Calculated properties

G0W0@r2SCAN predicts that Ag3Al (R3, No. 146) has a G0W0 electron lifetime at 2 eV of 16.3 fs, a G0W0 electron inelastic mean free path at 2 eV of 9.6 nm, a G0W0 electron inelastic mean free path at 5 eV of 2.0 nm, a hot-hole lifetime at 2 eV (G0W0) of 14.0 fs and a G0W0 hole inelastic mean free path at 2 eV of 8.7 nm.